DFT results

Calculations on tetragonal lithium aluminum selenide in #122 with hybrid DFT (HSE06) yield a cell volume per atom of 23.1 Å^3/atom. With PET-MAD-S 1.6 (machine-learned potential), we obtain for cubic KBaP in #216 (+1.2% isotropic strain within the (110) plane) a cell volume per atom of 37.3 Å^3/atom.